Calculated properties

polar orthorhombic (Pca21) ZrO2 with Ga on 6.25% of the cation sites and compensating vacancies on 1.56% of the O sites, clamped to the polar phase's (111) plane at +1% biaxial strain, in its own lowest orientation, one quasi-random Zr30Ga2O63 cell
functional: HSE06 on r²SCAN+rVV10 geometries
remark: not checked against measurements
energy difference from the polar Pca2_1 film, E − E$_{film}$(Pca2_1): 0.0 meV per formula unit

antipolar orthorhombic (Pbca) HfO2 with Ti on 12.5% of the cation sites, clamped to the polar phase's (111) plane at +2% biaxial strain, in its own lowest orientation, one quasi-random Hf28Ti4O64 cell
functional: r²SCAN+rVV10
remark: not checked against measurements
energy difference from the polar Pca2_1 film, E − E$_{film}$(Pca2_1): 5.0 meV per formula unit

La,Ta-codoped polar orthorhombic HfO$_2$ (Pca2₁) with 6.25% La and 6.25% Ta on the cation sites, epitaxially strained to the (001) plane of the polar phase at 0% biaxial strain, in its own lowest-energy orientation, single Hf$_{28}$La$_2$Ta$_2$O$_{64}$ SQS
functional: DFT-PBEsol
remark: not checked against measurements
energy difference from the polar Pca2_1 film, E − E$_{film}$(Pca2_1): 0.0 meV per formula unit

ZrO$_2$ with the monoclinic P21/c structure, Ba acceptors on 6.25% of the cation sublattice, O-site vacancies (3.12%) providing charge compensation, epitaxially strained to the (111) plane of the polar phase at 0% biaxial strain, in its own lowest-energy orientation, single Zr$_{30}$Ba$_2$O$_{62}$ SQS
functional: HSE06 on r²SCAN+rVV10 geometries
remark: not checked against measurements; the monoclinic phase is strongly distorted
energy difference from the polar Pca2_1 film, E − E$_{film}$(Pca2_1): 52.2 meV per formula unit

P42/nmc tetragonal HfO$_2$, Ba on 6.25% of cation sites, compensating O vacancies on 3.12% of O sites, epitaxially strained to the (001) plane of the polar phase at +2% biaxial strain, in its own lowest-energy orientation, single Hf$_{30}$Ba$_2$O$_{62}$ SQS
functional: DFT (r2SCAN)
remark: the same calculation in r2SCAN+rVV10 missed its lab check; the tetragonal cell is distorted, and is tetragonal only on average
energy difference from the polar Pca2_1 film, E − E$_{film}$(Pca2_1): 6.6 meV per formula unit

HfO$_2$ with the monoclinic P21/c structure, Gd acceptors on 6.25% of the cation sublattice, O-site vacancies (1.56%) providing charge compensation, epitaxially strained to the (111) plane of the polar phase at -1% biaxial strain, in its own lowest-energy orientation, single Hf$_{30}$Gd$_2$O$_{63}$ SQS
functional: DFT (r2SCAN)
remark: not checked against measurements; the monoclinic phase is strongly distorted
energy difference from the polar Pca2_1 film, E − E$_{film}$(Pca2_1): 8.3 meV per formula unit

polar o-ZrO$_2$ with 6.25% of the cations replaced by Lu and 1.56% of the O sites left vacant as compensation, epitaxially strained to the (001) plane of the polar phase at +2% biaxial strain, in its own lowest-energy orientation, single Zr$_{30}$Lu$_2$O$_{63}$ SQS
functional: HSE06 on r²SCAN+rVV10 geometries
remark: not checked against measurements
energy difference from the polar Pca2_1 film, E − E$_{film}$(Pca2_1): -14.6 meV per formula unit

monoclinic P21/c Hf$_{0.5}$Zr$_{0.5}$O$_2$ doped with 6.25% Sn on the cation sites, epitaxially strained to the (001) plane of the polar phase at -2% biaxial strain, in its own lowest-energy orientation, single Hf$_{15}$Zr$_{15}$Sn$_2$O$_{64}$ SQS
functional: r²SCAN+rVV10
remark: not checked against measurements
energy difference from the polar Pca2_1 film, E − E$_{film}$(Pca2_1): -28.0 meV per formula unit